DFT results

formula, symmetry, case, theory, remark, result
Ba6Mg7, R-3m, "In substituting for Mg (3-fold site), 1 in 14", LDA, doubtful: it includes the strain energy of another functional's geometry, substitution energy E_sub -0.87 eV
In6Al2PtO8, Fm-3m, -, MVS, doubtful, hole eff. mass (directional harmonic avg.) 1.595 m_e
CuAl2-type AgIn2, -, "Lu replacing In, 1 in every 16 substituted", MS1, doubtful: it includes the strain energy of another functional's geometry, substitution energy E_sub -1.02 eV
CrRh2Sn, I4/mmm, "neutral Rh-on-Sn antisite, 32-atom cell, from the pure elements", TM, doubtful: it includes the strain energy of another functional's geometry, E_f 2.29 eV
RuSn2, I4/mcm, -, r2SCAN, -, DOS near EF (about ±0.4 eV) 0.623 states/eV per atom
Cs4Ca2Cl4IBr3, Amm2, -, AM05, -, conduction-band effective mass 0.37 m_e
Hf2TiSe6, P-31m, "freestanding sheet, 1L", LDA, -, CBM depth below vacuum 5.47 eV
CrRu2, C2/m, -, r²SCAN+rVV10, -, DOS near EF (about ±0.2 eV) 0.947 states/eV per atom